First-principles data

* CaBi2Th2Te3 in I4/mmm: the learned potential PET-MAD, at its own relaxed structure and not DFT's equilibrium volume predicted by a machine-learned interatomic potential 32.10 Å^3/atom, formation energy from a machine learning potential at its own optimized geometries -1.231 eV/atom, ML-potential decomposition energy (negative if stable, all structures relaxed with the same potential) 84 meV per atom
* AlLiLu2 in P4/mmm, no. 123: DFT (r2SCAN) calculated bandgap energy 0.00 eV
* BaNb2O6 in P4, no. 75: DFT (r2SCAN) (remark: without LO-TO splitting) top zone-centre optical mode 919 cm⁻¹
* AsNb3O16Y4 in P2, no. 3: r2SCAN+rVV10 magnetization M 0.00 μB/atom
* Cu3K2P2Rb in R-3m, no. 166: DFT (r2SCAN) heat of formation -0.42 eV/atom
* Br6Ge2Ra in R32, no. 155: r2SCAN+rVV10 heat of formation -1.13 eV/atom
* NaCoF3 in Pnma: r2SCAN+U max. atomic moment 2.64 Bohr magnetons, spontaneous magnetization 0.00 T, FM stabilisation energy against the most favourable competing order -30 meV per magnetic atom [experimental value: ordered moment = 3.4 μB (for Co, 4.2 K)]
* Ag2BeGeTe4 in I-4: DD-r2SCANH with spin-orbit coupling calculated bandgap energy 0.79 eV
* AuCaCsHg3 in P21/m, no. 11: DFT (r2SCAN) density 8.47 g/cm³, formation energy ΔE_cp relative to the most competing phases 39 meV per atom, cohesive energy of the solid 1.71 eV/atom, total DOS at the Fermi energy 0.54 per eV per atom
* Ge4Ir2PaY in Immm, no. 71: DFT (r2SCAN) mean atomic volume 18.9 Å^3/atom
* CN2Ta2W in P3m1, no. 156: DFT (r2SCAN) heat of formation -0.89 eV/atom
* Br2ClY2 in C2/m, no. 12: HSE06+D3 calculated bandgap energy 1.25 eV
* Ag2S2Tl in I4/mmm, no. 139: r2SCAN, for the best-conducting or the mean polarisation lowest plasmon excitation energy (polarization-averaged or polarized along the best-conducting direction) 1.26 eV
* InMo6Se8 Chevrel phase: r2SCAN, from the Fermi surface direction-averaged plasma frequency 1.40 eV
* Co4Pa3Sn4Th in I-42m, no. 121: DFT (r2SCAN) electrical resistivity due to phonon scattering at room temperature in the direction of highest conductivity, calculated with r²SCAN 189.08 μΩ-cm, resistivity anisotropy ρ_max/ρ_min (r2SCAN) 1, ρ_ph(77 K) from Ziman's formula with r2SCAN 41.28 μΩ-cm, r2SCAN relative temperature coefficient of the electron-phonon resistivity, d(ln ρ)/dT, at room temperature 0.342 % per K, Drude relaxation time at room temperature (r2SCAN) 6.7 fs, r2SCAN plasma frequency 1.97 eV
* Al4Ga2Pt3 in P-3m1, no. 164: DFT (r2SCAN) density 8.93 g/cm³, formation energy ΔE_cp relative to the most competing phases 14 meV per atom, cohesive energy of the solid 4.98 eV/atom, total DOS at the Fermi energy 0.36 per eV per atom
* HgPd2 in Pnma, no. 62: DFT-PBEsol bulk resistivity at room temperature 4.7 μΩ-cm
* CHf2S2Ti in R3m, no. 160: DFT (r2SCAN) magnetization M 0.00 μB/atom
* LiTl2Y in Fm-3m, no. 225: DFT (r2SCAN) heat of formation -0.39 eV/atom
* P2Ru2Th in I4/mmm, no. 139: DFT (r2SCAN) density 9.70 g/cm³, cohesive energy of the solid 6.14 eV/atom, total DOS at the Fermi energy 0.491 per eV per atom
* AgI in P-6m2: r2SCAN+D4 magnetization M 0.00 μB/atom
* MgPd2Sn in Fm-3m, no. 225: DFT-PBEsol magnetization M 0.00 μB/atom
* BaCu2 in P6/mmm: PBEsol with the coupling to phonons Sommerfeld coefficient 3.62 mJ/(mol K²)
* CsLiTe3Zr in Cmcm, no. 63: DFT (r2SCAN) heat of formation -1.21 eV/atom
* AsBa3Br3 in Pm-3m, no. 221: r2SCAN+rVV10 density 4.25 g/cm³, formation energy ΔE_cp relative to the most competing phases 48 meV per atom, cohesive energy of the solid 4.16 eV/atom
* P2Ru3 in P-3m1, no. 164: DFT (r2SCAN) density 8.81 g/cm³, formation energy ΔE_cp relative to the most competing phases -38 meV per atom, cohesive energy of the solid 5.69 eV/atom, total DOS at the Fermi energy 0.44 per eV per atom
* Hg2MoO4·H2O in P1, no. 1: the Bethe-Salpeter equation (on r2SCAN's bands) lowest singlet exciton binding energy from the Bethe–Salpeter equation 0.524 eV, energy separation from S_1 to the first bright excitonic state 0.000 meV, energy difference ΔE between the first non-dark singlet state and the lowest singlet state 0.000 meV, total oscillator strength of the lowest bright exciton 2.85 per nm³, oscillator strength of the first bright exciton along its strongest polarization direction 8.6 per nm³, E(S_1) − E(T_1) 318.2 meV
* Cl2IIn3 in C2/m, no. 12: r2SCAN+rVV10 mean atomic volume 31.1 Å^3/atom
* AgNa2Sb in Cmcm, no. 63: r2SCAN+rVV10 calculated bandgap energy 0.83 eV
* Ca3Cu2Zn2P4 in P-3m1: hybrid DFT (HSE06) calculated bandgap energy 0.65 eV
* KO6SbW in Imma, no. 74: r2SCAN with independent particles and HSE06's gap, at 589 nm Δn at 589 nm (for hν < direct E_g) 0.077, index of refraction at λ = 589 nm (if hν is below the direct bandgap) 2.04
* CoF6LiTl2 in P-3m1, no. 164: r2SCAN+U heat of formation -2.29 eV/atom